DFT results

PBEsol run on BaCaMgAu2 (I-4m2) finished: resistivity times mean free path, ρλ (in the basal plane) = 16.73 10⁻¹⁶ Ω m², resistivity times mean free path, ρλ (along c) = 16.69 10⁻¹⁶ Ω m², Poisson's ratio (Hill average) = 0.373, longitudinal speed of sound in a polycrystal = 2.889 km/s, transverse speed of sound in a polycrystal = 1.298 km/s, elastic Debye temperature = 145.2 K
r2SCAN run on Nb2InC (R3m) finished: resistivity times mean free path, ρλ (in the basal plane) = 11.29 10⁻¹⁶ Ω m², resistivity times mean free path, ρλ (along c) = 37.44 10⁻¹⁶ Ω m²
PBEsol run on NiCo2SiGe (P-6m2, hexagonal) finished: resistivity times mean free path, ρλ (in the basal plane) = 9.524 10⁻¹⁶ Ω m², resistivity times mean free path, ρλ (along c) = 15.95 10⁻¹⁶ Ω m², Poisson's ratio (Hill average) = 0.325, longitudinal speed of sound in a polycrystal = 6.373 km/s, transverse speed of sound in a polycrystal = 3.245 km/s, elastic Debye temperature = 473.7 K
r²SCAN+rVV10 run on MgScCu (I4mm, tetragonal) finished: resistivity times mean free path, ρλ (in the basal plane) = 10.31 10⁻¹⁶ Ω m², resistivity times mean free path, ρλ (along c) = 9.313 10⁻¹⁶ Ω m²
WC run on Ba2Ag (P-3m1, trigonal) finished: resistivity times mean free path, ρλ (in the basal plane) = 25.59 10⁻¹⁶ Ω m², resistivity times mean free path, ρλ (along c) = 19.80 10⁻¹⁶ Ω m²
PBEsol run on LaCuN (P42/mmc, tetragonal) finished: resistivity times mean free path, ρλ (in the basal plane) = 10.59 10⁻¹⁶ Ω m², resistivity times mean free path, ρλ (along c) = 12.61 10⁻¹⁶ Ω m², Poisson's ratio (Hill average) = 0.315, longitudinal speed of sound in a polycrystal = 5.099 km/s, transverse speed of sound in a polycrystal = 2.648 km/s, elastic Debye temperature = 345.3 K
r2SCAN run on AgCu2Sn (I-4m2, tetragonal), in the AgCu2Al lattice finished: resistivity times mean free path, ρλ (in the basal plane) = 9.856 10⁻¹⁶ Ω m², resistivity times mean free path, ρλ (along c) = 9.842 10⁻¹⁶ Ω m²
PBEsol run on Ba2Rh (P63mc, hexagonal) finished: resistivity times mean free path, ρλ (in the basal plane) = 31.40 10⁻¹⁶ Ω m², resistivity times mean free path, ρλ (along c) = 21.11 10⁻¹⁶ Ω m², Poisson's ratio (Hill average) = 0.297, longitudinal speed of sound in a polycrystal = 1.974 km/s, transverse speed of sound in a polycrystal = 1.062 km/s, elastic Debye temperature = 103.5 K
PBEsol run on BaSrNi2Si2 (P4mm, tetragonal) finished: resistivity times mean free path, ρλ (in the basal plane) = 13.16 10⁻¹⁶ Ω m², resistivity times mean free path, ρλ (along c) = 30.84 10⁻¹⁶ Ω m², Poisson's ratio (Hill average) = 0.216, longitudinal speed of sound in a polycrystal = 3.344 km/s, transverse speed of sound in a polycrystal = 2.012 km/s, elastic Debye temperature = 229.3 K
PBEsol run on TaAu3 (P4/mmm, tetragonal) finished: resistivity times mean free path, ρλ (in the basal plane) = 7.354 10⁻¹⁶ Ω m², resistivity times mean free path, ρλ (along c) = 13.46 10⁻¹⁶ Ω m²
PBEsol run on CaCo2GeP (I4mm) finished: resistivity times mean free path, ρλ (in the basal plane) = 14.35 10⁻¹⁶ Ω m², resistivity times mean free path, ρλ (along c) = 12.84 10⁻¹⁶ Ω m², Poisson's ratio (Hill average) = 0.232, longitudinal speed of sound in a polycrystal = 6.055 km/s, transverse speed of sound in a polycrystal = 3.577 km/s, elastic Debye temperature = 483.5 K
PBEsol run on ZrRuIrSi2 (I-4m2, tetragonal) finished: resistivity times mean free path, ρλ (in the basal plane) = 16.39 10⁻¹⁶ Ω m², resistivity times mean free path, ρλ (along c) = 10.17 10⁻¹⁶ Ω m², Poisson's ratio (Hill average) = 0.297, longitudinal speed of sound in a polycrystal = 6.054 km/s, transverse speed of sound in a polycrystal = 3.255 km/s, elastic Debye temperature = 435.9 K